At the r2SCAN level, Ti4Ir2Zn3 (C2/m) shows an ε2^inter(0.5 eV) of 52, an ε2^inter(0.75 eV) of 40, an ε2^inter(1 eV) of 32, an ε2^inter(1.25 eV) of 32, an ε2^inter(1.5 eV) of 29 and an ε2^inter(2 eV) of 19.
At the r2SCAN level, Al2 Sr3 Zn3 (Cmcm) shows an ε2^inter(3 eV) of 9.4 and an ε2^inter(5 eV) of 3.6.
At the r2SCAN level, Ga5 La2 Pd4 (Fmmm) shows an ε2^inter(0.5 eV) of 67, an ε2^inter(0.75 eV) of 54, an ε2^inter(1 eV) of 39, an ε2^inter(1.25 eV) of 24, an ε2^inter(1.5 eV) of 20 and an ε2^inter(2 eV) of 16.
According to r2SCAN, Ga2 Ru1 Y2 (C2/m) has an ε2^inter(0.5 eV) of 52, an ε2^inter(0.75 eV) of 45, an ε2^inter(1 eV) of 33, an ε2^inter(1.25 eV) of 28, an ε2^inter(1.5 eV) of 26 and an ε2^inter(2 eV) of 15.
At the r2SCAN+rVV10 level, La2 Se9 U2 (Pmma) shows an ε2^inter(3 eV) of 6.3 and an ε2^inter(5 eV) of 9.9.
At the r2SCAN level, Mg5Pt (Pmma) shows an ε2^inter(3 eV) of 4.3 and an ε2^inter(5 eV) of 2.1.
At the r2SCAN level, In5 Zr1 (P4/mmm) shows an ε2^inter(3 eV) of 11 and an ε2^inter(5 eV) of 2.9.
At the r2SCAN level, Hf4 Ni4 Si7 (I4/mmm) shows an ε2^inter(3 eV) of 15 and an ε2^inter(5 eV) of 14.
At the r2SCAN+rVV10 level, La2 Sb1 Se5 (Pbam) shows an ε2^inter(3 eV) of 9.6 and an ε2^inter(5 eV) of 11.
According to r2SCAN+rVV10, Ag1 Au1 Sb4 (P2/m) has an ε2^inter(3 eV) of 7.0 and an ε2^inter(5 eV) of 2.2.
According to r2SCAN, YNi2Zn10 (Fmmm) has an ε2^inter(0.5 eV) of 138, an ε2^inter(0.75 eV) of 68, an ε2^inter(1 eV) of 35, an ε2^inter(1.25 eV) of 26, an ε2^inter(1.5 eV) of 21 and an ε2^inter(2 eV) of 21.
At the r2SCAN level, Pt3 Sn1 Y1 (I4mm) shows an ε2^inter(3 eV) of 12 and an ε2^inter(5 eV) of 6.3.
At the r2SCAN level, Hf5 N5 O2 (C2/m) shows an ε2^inter(3 eV) of 2.0 and an ε2^inter(5 eV) of 6.4.
According to r2SCAN, YIrB4 (Cmmm) has an ε2^inter(3 eV) of 14 and an ε2^inter(5 eV) of 11.
At the r2SCAN level, Al2 Ge2 La1 (I4/mmm) shows an ε2^inter(3 eV) of 18 and an ε2^inter(5 eV) of 8.7.
According to r2SCAN, In1 Rh2 Si1 (Cmcm) has an ε2^inter(3 eV) of 8.9 and an ε2^inter(5 eV) of 8.6.